First-principles data

With r2SCAN+U, we obtain for double perovskite Sr₂FeSbO₆ [P2₁/c] a largest site-resolved magnetic moment of 3.89 μB, a net magnetization of 0.00 T and an E(lowest non-FM order) − E(FM) of -216 meV per magnetic atom.
With DFT (r2SCAN), we obtain for orthorhombic Hf₃BeN [Cmcm] a magnetization M of 0.0 μB/atom.
Calculations on rhombohedral copper trifluoride [R3̄c] with DFT (r2SCAN) yield a largest site-resolved magnetic moment of 1.13 μB, a net magnetization of 0.00 T and an E(lowest non-FM order) − E(FM) of -156.4 meV per magnetic atom.
Calculations on cubic HgOs₂O₆ [Fd3̄m] with DFT (r2SCAN) yield a magnetization M of 0.0 μB/atom.